DFT-LDA gives a neutral tellurium antisite on the lead site (next to 2 Se and 4 Te) in tetragonal Pb3Sn2Se4Te [I4mm] (30-atom cell) (remark: doubtful: the moment doesn't fit the electron count, so bands are partly filled on this k-mesh) a net magnetic moment of the simulation cell (spin only) of 0.840 Bohr magnetons and a maximum site-projected spin moment of 0.237 Bohr magnetons. GGA-PBE predicts that a neutral vanadium vacancy defect in tetragonal V2MnK2O7 [P-421m] (24-atom cell) has a net magnetic moment of the simulation cell (spin only) of 9 Bohr magnetons and a maximum site-projected spin moment of 4.254 Bohr magnetons. GGA-PBEsol gives a neutral indium vacancy defect in rhombohedral ordered YGa0.5In0.5N2 [R-3m] (32-atom cell) (remark: doubtful: the moment doesn't fit the electron count, so bands are partly filled on this k-mesh) a net magnetic moment of the simulation cell (spin only) of 1.107 Bohr magnetons and a maximum site-projected spin moment of 0.105 Bohr magnetons. GGA-PBEsol gives chlorine-site sulfur in matlockite-type SrFCl (1 in 8) a net magnetic moment of the simulation cell (spin only) of 0.998 Bohr magnetons and a maximum site-projected spin moment of 0.480 Bohr magnetons. GGA-PBEsol gives a neutral silicon vacancy defect in tetragonal ordered Sn0.5Si0.5O2 [P-421m] (24-atom cell) a net magnetic moment of the simulation cell (spin only) of 3.973 Bohr magnetons and a maximum site-projected spin moment of 0.525 Bohr magnetons. r2SCAN+D3(BJ) predicts that indium-site tin in trigonal ordered In0.25Ga0.75Te0.5Se0.5 [P3m1] (25% Sn) (remark: doubtful: the moment doesn't fit the electron count, so bands are partly filled on this k-mesh) has a net magnetic moment of the simulation cell (spin only) of 0.667 Bohr magnetons and a maximum site-projected spin moment of 0.089 Bohr magnetons. DFT-LDA predicts that gallium-site silicon in a sheet of GaSe (gallium selenide) (1 in 18) (remark: doubtful) has a net magnetic moment of the simulation cell (spin only) of 0.125 Bohr magnetons and a maximum site-projected spin moment of 0.013 Bohr magnetons. GGA-PBEsol gives tin-site vanadium in triclinic Sn2Cd2GeO8 [P-1] (1 in 4) (remark: doubtful: it relaxed to a cell whose proportions differ from the given one's by over 8%) a net magnetic moment of the simulation cell (spin only) of 0.927 Bohr magnetons and a maximum site-projected spin moment of 0.885 Bohr magnetons. DFT-LDA predicts that Sn substituting for Ga in Ga2S2Te [I41md] (1 in 12) has a net magnetic moment of the simulation cell (spin only) of 0.985 Bohr magnetons and a maximum site-projected spin moment of 0.379 Bohr magnetons. HSE predicts that a neutral arsenic antisite on the indium site (site 5 of 5) in trigonal GaIn5PAs5 [P3m1] (36-atom cell) (remark: doubtful) has a net magnetic moment of the simulation cell (spin only) of 0.500 Bohr magnetons and a maximum site-projected spin moment of 0.057 Bohr magnetons. GGA-PBE gives a neutral silicon vacancy defect (site 1 of 5) in trigonal SnSi5C6 [P3m1] (36-atom cell) (remark: doubtful: the moment doesn't fit the electron count, so bands are partly filled on this k-mesh) a net magnetic moment of the simulation cell (spin only) of 0.719 Bohr magnetons and a maximum site-projected spin moment of 0.196 Bohr magnetons. GGA-PBEsol predicts that titanium-site tantalum in n = 2 Ruddlesden–Popper Ti2Sr3O7 (1 in 4) (remark: doubtful) has a net magnetic moment of the simulation cell (spin only) of 0.022 Bohr magnetons and a maximum site-projected spin moment of 0.138 Bohr magnetons. r²SCAN gives a neutral silicon vacancy defect (site 1 of 2) in orthorhombic ordered Sn0.25Si0.75O2 [Immm] (48-atom cell) a net magnetic moment of the simulation cell (spin only) of 3.926 Bohr magnetons and a maximum site-projected spin moment of 0.405 Bohr magnetons. DFT-LDA gives a neutral Cl vacancy in rhombohedral CrCl3 [R-3] (32-atom cell) (remark: doubtful) a net magnetic moment of the simulation cell (spin only) of 0.036 Bohr magnetons and a maximum site-projected spin moment of 3.139 Bohr magnetons. GGA-PBE gives a neutral Cu-on-Co antisite in CoCuAl2 [P4/mmm] (32-atom cell) (remark: doubtful) a net magnetic moment of the simulation cell (spin only) of 1.884 Bohr magnetons. GGA-PBE predicts that nitrogen-site sulfur (site 1 of 2) in beta-silicon nitride (1 in 16) has a net magnetic moment of the simulation cell (spin only) of 0.999 Bohr magnetons and a maximum site-projected spin moment of 0.095 Bohr magnetons. GGA-PBEsol predicts that the neutral scandium self-interstitial in rhombohedral Sc2O3 (scandium oxide) [R-3c] (40-atom cell) (remark: doubtful) has a net magnetic moment of the simulation cell (spin only) of 0.227 Bohr magnetons and a maximum site-projected spin moment of 0.013 Bohr magnetons. GGA-PBEsol predicts that Ga substituting for Ge (next to 2 S and 2 Se) in Ge2SSe3 [C2] (1 in 12) (remark: doubtful: the moment doesn't fit the electron count, so bands are partly filled on this k-mesh) has a net magnetic moment of the simulation cell (spin only) of 0.680 Bohr magnetons and a maximum site-projected spin moment of 0.052 Bohr magnetons. r²SCAN gives nitrogen-site oxygen (site 2 of 4) in trigonal MoTiN2 [P3m1] (6.25% O) (remark: doubtful) a net magnetic moment of the simulation cell (spin only) of 2.673 Bohr magnetons and a maximum site-projected spin moment of 0.461 Bohr magnetons. GGA-PBEsol gives oxygen-site nitrogen (site 6 of 6) in tetragonal ordered W0.75Mo0.25O3 [P4] (1 in 24) (remark: doubtful) a net magnetic moment of the simulation cell (spin only) of 1 Bohr magnetons. r²SCAN predicts that germanium-site indium (site 2 of 3) in monoclinic ordered Si1.5Ge1.5N4 [Pm] (1 in 6) (remark: doubtful: the moment doesn't fit the electron count, so bands are partly filled on this k-mesh) has a net magnetic moment of the simulation cell (spin only) of 0.835 Bohr magnetons and a maximum site-projected spin moment of 0.208 Bohr magnetons. PBE+D3(BJ) predicts that the neutral antimony self-interstitial in CuAu-I-type GaSb0.5As0.5 (32-atom cell) (remark: doubtful: the moment doesn't fit the electron count, so bands are partly filled on this k-mesh) has a net magnetic moment of the simulation cell (spin only) of 0.782 Bohr magnetons and a maximum site-projected spin moment of 0.243 Bohr magnetons. PBE+D3 predicts that a neutral arsenic vacancy defect in tetragonal B2SbAs [P-4m2] (32-atom cell) (remark: doubtful) has a net magnetic moment of the simulation cell (spin only) of 1 Bohr magnetons. GGA-PBEsol predicts that cobalt-site platinum in cubic Co2Mo [Fd-3m] (1 in 16) (remark: doubtful) has a net magnetic moment of the simulation cell (spin only) of 7.854 Bohr magnetons.